First-principles data

Crystal & Symmetry & Functional & Result \\
\hline
Cs2AgBr4 & I4/mmm & r2SCAN+rVV10 & crystal density 4.55 g cm⁻³; decomposition energy (negative if stable) 26 meV/atom; atomisation energy per atom 2.87 eV/atom; DOS at the Fermi level 0.44 per eV per atom \\
Li2PtCd & F-43m & r2SCAN & magnetic moment 0.00 μB per atom \\